Compound  Space group  Case  Method  Remark  Computed min. direct gap [eV]
RbLiWO4  I-4  at the lattice parameters of CsLiWO4  vdW-DF3-opt2  -  4.438
Cs2SrCaI6  Fm-3m  -  DD-RSH-CAM  -  5.871
ZrTeS4  P2/m  shear strain of +3.6% between the [100] and [010] directions  SOGGA11-X  -  3.072
Cs2ZrCl4Br2  C2/m  -  vdW-DF2  -  3.023
Ba3Sb2O8  R-3m  (0001) in-plane biaxial strain of +2.4%  DSH  -  6.418
BeCd3S2Se2  R3m  +1% biaxial strain in the (10-10) plane  GW (G₀W₀@r2SCAN)  -  1.817
ordered Ga0.5Al0.5N  P4/mmm  P = 3 GPa  DFT (PBEsol)  -  2.309
AgGaCl3Br  P1  -2% uniaxial strain parallel to [100]  hybrid DFT (HSE06)  -  4.721
BeZn5S4Te2  Cm  -  GLLB-SC  -  1.812
ordered Ga0.5Al0.5As0.25P0.75  P3m1  -  r2SCAN+SOC  -  1.707
Te2Se  R3m  (0001) in-plane biaxial strain of -1.2%  r2SCAN+D3(BJ)  -  0.876
Lu2PbI2  R-3m  -1.5% biaxial strain in the (0001) plane  r2SCAN+D3(BJ)  doubtful: the gap is so narrow that the bands may be crossed or inverted  0.783